DFT results

Calculations on chalcopyrite copper gallium ditelluride (#122) with DFT-HSE06 yield a calculated max. energy gap near E_F of 1.379 eV and a calculated gap between the highest occupied and lowest unoccupied levels of 1.379 eV. In the lab, it shows a band gap of 1.24 eV (chalcopyrite). With DFT-PBEsol, we obtain for Tl3SbAs2Te6 (C2/m) (remark: doubtful: it relaxed to a cell whose proportions differ from the given one's by over 8%) a K_0 of 39 GPa. With DFT (LDA), we obtain for YRu2Ga2C (#123) a N(E) within ~0.4 eV of E_F of 0.459 states/eV per atom. With DFT-HSE06, we obtain for In substituting for Zn in Cu2ZnSnSe3Te (Cm) (1 in 4) (remark: doubtful: it includes the strain energy of another functional's geometry) a substitution energy E_sub of 1.0 eV. Calculations on TiNbMn4 (#164) with HISS (remark: doubtful: the cells may be in different spin or electronic states, so their differences needn't come from the stated change) yield a volume per atom of 12 Å^3/atom. Calculations on CoPt2Cu (#139) with DFT-PBEsol yield an enthalpy of formation of -0.1 eV/atom. Calculations on a neutral missing La atom in La2Zn4SnGe3 (#115) (calculated in a cell of 30 atoms) with optPBE-vdW yield a N(E) within ~0.4 eV of E_F of 0.270 states/eV per atom. Calculations on a freestanding sheet of ordered HfS0.5Se1.5 (#31) (2-layer slab) with optB88-vdW yield an electron effective mass of 0.36 m_0. With SevenNet-0 (machine-learned potential), we obtain for RuIrCo3 (Imm2) an arithmetic mean of the Voigt and Reuss shear moduli of 58.08 GPa, a Hill-averaged Young's modulus of 163.1 GPa, a Voigt-Reuss-Hill Poisson ratio ν_VRH of 0.404, a v_L (polycrystal) of 5.293 km s⁻¹, a v_t (polycrystal) of 2.124 km s⁻¹ and a θ_D^el of 311.8 K. With DFT-PBEsol, we obtain for a (100)-oriented film of ScAuAg (about 9 Å thick, with copper in place of the outermost silver) an E_vac − E_F of 3.8 eV. With PBEsol+D3, we obtain for the (100) surface of Sr4PbSe5 (#87) (film thickness 19.6 Å) an ionisation energy of 4.1 eV. Calculations on the (010) surface of Al3As2Sb (#31) (film thickness 12.4 Å) with rVV10 (remark: doubtful: it includes the strain energy of another functional's geometry) yield a specific surface energy of 0.7 J/m^2. Calculations on the (010) surface of VInF3 (#12) (film thickness 8.0 Å) with DFT-HSE06 yield a calculated energy gap of 0.2 eV. With GFN1-xTB (tight binding), we obtain for Al substituting for C (site 1 of 2) in Si6C (R3m) (1 in 8) a N(E) within ~0.4 eV of E_F of 0.194 states/eV per atom. With rev-vdW-DF2, we obtain for a (100)-oriented film of CaPd2InGa (~9 Å thick, indexed on the ordered crystal's axes, outermost Ga replaced by Al) a N(E) within ~0.2 eV of E_F of 0.506 states/eV per atom. Calculations on the (11-20) surface of Y3C2 (#166) (film thickness 5.4 Å) with DFT-r2SCAN yield a N(E) within ~0.2 eV of E_F of 0.311 states/eV per atom.